Within DFT-PBE, cubic SrAc3 (Pm-3m, No. 221) is found to have a total magnetic moment per atom of 0.0 μB/atom.

the Pt/Re/Os(0001) surface (T = 170 °C) was studied in VASP (RPBE), where its d-band center equals -2.74 eV, its lowest ΔE for place exchange with the second layer equals 1.14 eV, its ΔE for CO adsorption equals -0.944 eV, its adsorbate–substrate stretch frequency of on-top CO equals 435 cm^-1 and its C–O stretching frequency of atop CO equals 2065 cm^-1.

Within DFT-r2SCAN, monoclinic DyNiPt3Al5 (Cm, No. 8) is found to have a V/N of 16 Å^3/atom.

RbTa(BO3)2 (R-3m) was studied in DFT-r2SCAN, where its energy gain upon hole self-trapping equals 0.41 eV and its ε_STH − ε_VBM equals 1.69 eV.

Within DFT-r2SCAN, the cubic Sc3SnN(110) surface (Pm-3m, No. 221) is found to have a workfunction of 2.8 eV.

AlSb, doped with 10^18.9 cm⁻³ Zn, grown at 525 °C with anion share 0.5 and 10^−2.5 bar of hydrogen was studied in our DFT code (r²SCAN) (remark: an upper limit), where its log10 of the compensating charge density in e/cm³ equals 12.

Within DFT-r2SCAN, the tetragonal RbPd2As2(001) surface (I4/mmm, No. 139) is found to have a surface energy σ of 0.3 J m-2.

cubic K2TaSbO6 (Fm-3m, No. 225) was studied in DFT-r2SCAN, where its E_f equals -2.3 eV atom⁻¹.

orthorhombic YTi6Rh3 (Pmma, No. 51) was studied in DFT-r2SCAN, where its E_f equals -0.6 eV atom⁻¹.

Within r²SCAN+rVV10, the chalcopyrite CdSiAs2(110) surface is found to have a semi-local DFT ionization potential (IP) of 5.14 eV and a semi-local DFT electron affinity (EA) of 3.81 eV. Experiment gives CdSiAs2 (chalcopyrite, I-42d) an electron affinity of 3.85 eV.

Within DFT-PBE, the orthorhombic SrAgSn(100) surface (Pnma, No. 62) is found to have a surface energy σ of 0.7 J m-2.

Tl2Cu2SiS4 (Ccce) was studied in r²SCAN+rVV10, where its theoretical density equals 6.16 g/cm^3, its energy relative to the most stable decomposition products equals 9 meV per atom and its crystal binding energy relative to isolated atoms equals 3.89 eV atom⁻¹.